- α-cristobalite SiO2(101) with 4.9 single silanols per nm², those unreacted O-H bonds that were held in place (7 per cell) around the step O-MoCl4* + AlMe3 → O-MoMeCl3* + AlMe2Cl (earlier: MoCl5 binds at O-H and loses Cl as HCl), 1.6 nm² cell: finite-field PBEsol (remark: not checked against measurements; each bond is taken as a local mode) sum of the infrared intensities of their stretching vibrations before the step, for light polarized along the surface normal 323 km/mol